Calculated properties

1. CoPdMnNi (space group C2/m, #12): HSE06 hybrid DFT N(E) within ~0.4 eV of E$_{F}$ 0.308 states/eV per atom, degree of spin polarisation around E$_{F}$ -29.71 %, highest spin magnetic moment among all atomic sites 3.805 μ_B